DFT results

low-density amorphous structure of InGaZnO4 at 5.53 grams per cubic centimetre, O atom (bonded to 1 In, 1 Ga and 1 Zn; 2.79 Å from the defect) at an O vacancy (charge +2; the missing O was bonded to 1 In, 2 Ga and 1 Zn; nearest metals In at 2.4 Å, Ga at 2.5 Å, Zn at 2.5 Å, Ga at 2.7 Å and Ga at 3.3 Å) by LAK on r2SCAN geometries (remark: such values missed their lab check; a learned potential made the glass) → quadrupole coupling C_Q of ¹⁷O 4.61 MHz